Simulation summary

| Formula | Symmetry | Theory | Mean distance from Li to its 6 nearest neighbours [Å] |
|---|---|---|---|
| triclinic NaLiCu2O4 | P-1, No. 2 | GGA-PBE | 2.276 |